Calculated properties

With r²SCAN+rVV10, we obtain for Au1 Ba1 Sb1 Sr1 in F-43m, No. 216 a root-mean-square displacement of Ba along one axis at 0 K of 0.042 Å, a root-mean-square displacement of Sr along one axis at 0 K of 0.049 Å, a root-mean-square displacement of Au along one axis at 0 K of 0.050 Å and a root-mean-square displacement of Sb along one axis at 0 K of 0.042 Å.
With r²SCAN+rVV10, we obtain for Gd2 Ge1 I2 in P-3m1, No. 164 a root-mean-square displacement of Gd along one axis at 0 K of 0.035 Å, a root-mean-square displacement of Ge along one axis at 0 K of 0.041 Å and a root-mean-square displacement of I along one axis at 0 K of 0.043 Å.